Computed values

Within r2SCAN, Mg at the Ga position in a sheet of ordered In0.5Ga0.5S0.5Se0.5 (substitution level 1/9) is found to have a net μ_spin per cell of 1 μ_B and a highest spin magnetic moment among all atomic sites of 0.162 μ_B.
Within HSE06, a neutral Si-site vacancy (site 2 of 9) in ordered Sn0.25Si0.75 (Pm) (24-atom host supercell) is found to have a DOS within ~0.4 eV of EF of 0.151 states/eV per atom.
Within HSE06, a film with its surfaces parallel to the (100) planes of Co2PtNi3Al6 (~12 Å thick ({102} of the parent tetragonal lattice), outermost Co replaced by Ru) is found to have a theoretical band-gap energy of 0.00 eV.
Within LDA, the hcp gold (11-20) surface (P63/mmc) (8.6 Å thick film) (remark: doubtful) is found to have a DOS within ~0.2 eV of EF of 0.223 states/eV per atom.
Within DSH, Na at the Hf position in tetragonal strontium hafnate (doped with 25% sodium) is found to have a theoretical largest spacing between adjacent energy levels near the Fermi level of 1.919 eV, a theoretical energy of the lowest unoccupied state relative to the highest occupied state of 0.000 eV, a net μ_spin per cell of 3 μ_B and a highest spin magnetic moment among all atomic sites of 0.518 μ_B. As measured, undoped SrHfO3 (cubic perovskite, Pm-3m) has a band gap of 6.1 eV.
Au substituting for Mg in Mg2Pt9Ag (P4/mmm) (1 in 8) was studied in r2SCAN, where its DOS within ~0.4 eV of EF equals 0.743 states/eV per atom.
the Ti6CO2 (001) surface (Pnnm) (8.9 Å thick film) was studied in r2SCAN, where its E_vac − EF equals 3.13 eV.
Cl at the Te position (next to 3 Be and 1 Zn) in Be3HgZn2Te6 (P3m1) (substitution level 1/18) was studied in HSE06, where its theoretical largest spacing between adjacent energy levels near the Fermi level equals 1.163 eV and its theoretical energy of the lowest unoccupied state relative to the highest occupied state equals 0.000 eV.
Within PBEsol, SrAgSBr (P4/nmm) is found to have a theoretical band-gap energy of 0.92 eV.
As at the Ge position (site 1 of 5) in Sn3Si3CGe5 (Cm) (substitution level 1/15) was studied in PBEsol, where its energy of substitution equals 0.09 eV.
Within HSE06, the InGaNAs (110) surface (Pmc21) (6.6 Å thick film) is found to have a theoretical band-gap energy of 1.61 eV.
Fe4PtNi (Pmmm) was studied in HSE12s, where its DOS within ~0.2 eV of EF equals 0.400 states/eV per atom, its spin polarisation in the vicinity of the Fermi level equals -51.00 % and its highest spin magnetic moment among all atomic sites equals 3.376 μ_B.